With PET-OMat-S (machine-learned potential), we obtain for Ga3AuHf3 [C2/m, #12] a bulk modulus of 126 GPa.
With PBEsol, we obtain for Ag3Y2Ba [P4/mmm, #123] a bulk modulus of 53 GPa.
Calculations on wurtzite InAs [P63mc] with r2SCAN yield a bulk modulus of 57 GPa. Experiment gives InAs (F-43m) a bulk modulus of 57.2 GPa.
Calculations on V3C [Pmmn] with PET-OMat-S (machine-learned potential) yield a bulk modulus of 196 GPa.
With MACE-MPA-0 (machine-learned potential), we obtain for InZnPtBa [R3m, #160] a bulk modulus of 52 GPa.
Calculations on NiAl8MoTiTa [P3m1, #156] with EAM (force field) (remark: doubtful: it relaxed to a cell whose proportions differ from the given one's by over 8%) yield a bulk modulus of 98 GPa.
With PET-OMat-S (machine-learned potential), we obtain for Co2SrSb2 [I4/mmm, #139] a bulk modulus of 64 GPa.
Calculations on HfTi3CN2 [P1] with PET-OMAD-S (machine-learned potential) yield a bulk modulus of 198 GPa.
With rVV10, we obtain for Hf3Se2 [I4/mmm, #139] a bulk modulus of 64 GPa.
Calculations on CuCo2Mo [I4/mmm, #139] with r2SCAN yield a bulk modulus of 259 GPa.
Calculations on tetragonal scheelite VBiO4 [I4_1/a, #88] with MACE-MPA-0+D3(BJ) (machine-learned potential) yield a bulk modulus of 136 GPa. As measured, VBiO4 (C2/c) has a bulk modulus of 150 GPa.
Calculations on CaZnO2 [Pnma] with rigid-ion Morse (force field) yield a bulk modulus of 124 GPa.
Calculations on In2Ga6As7Sb [Cm, #8] with PET-OMAD-S (machine-learned potential) yield a bulk modulus of 57 GPa.
With PBEsol, we obtain for Ga3Tl6ZrHf2 [Fmmm, #69] a bulk modulus of 84 GPa.
Calculations on Lu2YFr3S6 [C2/m, #12] with HSE06 yield a bulk modulus of 45 GPa.
With PET-OMat-S (machine-learned potential), we obtain for NbTa2N3 [Amm2, #38] a bulk modulus of 335 GPa.
Calculations on AlPt5Mg4 [P4/mmm, #123] with PET-OMAD-S (machine-learned potential) yield a bulk modulus of 136 GPa.
With PET-MAD-S 1.6 (machine-learned potential), we obtain for Ca4SrBaP4 [C2/m, #12] a bulk modulus of 40 GPa.
With PET-OMat-S (machine-learned potential), we obtain for Mo2VZr3Ge4 [Amm2, #38] a bulk modulus of 151 GPa.
Calculations on Ga2SiTe [I-42d, #122] with PET-OMat-S+D3(BJ) (machine-learned potential) yield a bulk modulus of 53 GPa.
Calculations on Al4Mo2Sc [I4/mmm, #139] with HISS yield a bulk modulus of 155 GPa.
With PET-MAD-S 1.6+D3(BJ) (machine-learned potential), we obtain for Te4BiAs3Cl4 [Cm, #8] a bulk modulus of 26 GPa.
Calculations on CaNi4Sn6 [I-42m] with MACE-MPA-0 (machine-learned potential) yield a bulk modulus of 80 GPa.
Calculations on Sn2SiGe3 [I-4m2, #119] with PBEsol yield a bulk modulus of 60 GPa.